Formula; Space group; System; Method; Result
trigonal HfZrSn2S8; P3m1; biaxial ε∥ = +1.6%, (0001) plane; PBE+D3(BJ); V/N 22.8 Å³/atom
Bi4TeSe3; R-3m; +2% biaxial strain in the (0001) plane; PBEsol; calculated band gap 0.00 eV
monoclinic In3Ag5; Pm; -; SevenNet-0 (machine-learned potential); "shear modulus (VRH average) 8.91 GPa; modulus of elasticity (Hill average) 25.56 GPa"
FePd; R-3m; -; MEAM (force field); C44 30.84 GPa